First-principles data

| Formula | Space group | Case | Theory | Result | expt. |
|---|---|---|---|---|---|
| NbF<sub>4</sub> | I4/mmm, tetragonal | - | r²SCAN+rVV10 | lattice parameter a 4.069 Å; theoretical density 4.346 g cm⁻³; average nearest-neighbor distance ⟨d<sub>NN</sub>⟩ 1.939 Å | a = 4.08, c = 8.16 Å (tetragonal SnF4 type, X-ray diffraction), density = 4.01 g/cm³ (tetragonal, 298 K) |
| Sc<sub>4</sub>CdCu<sub>2</sub>Zn | R-3m, rhombohedral | biaxially strained by -1.5% in the (0001) plane | r2SCAN | lattice parameter a 4.648 Å; lattice constant c 23.36 Å; theoretical density 5.525 g cm⁻³; average nearest-neighbor distance ⟨d<sub>NN</sub>⟩ 2.824 Å; minimum first-shell coordination distance d<sub>min</sub> of Cd 2.895 Å; largest Cd–ligand distance in the first coordination shell 3.305 Å | - |
| MgAlInSnO<sub>6</sub> | R3, rhombohedral | - | HSE06 | lattice parameter a 5.172 Å; lattice constant c 14.10 Å; theoretical density 5.807 g cm⁻³; average nearest-neighbor distance ⟨d<sub>NN</sub>⟩ 1.976 Å | - |
| ZrGe | Pnma | at 4 GPa | r2SCAN | lattice parameter a 7.029 Å; b-axis lattice constant 3.875 Å; lattice constant c 5.365 Å; theoretical density 7.449 g cm⁻³; average nearest-neighbor distance ⟨d<sub>NN</sub>⟩ 2.669 Å; minimum first-shell coordination distance d<sub>min</sub> of Ge 2.615 Å | - |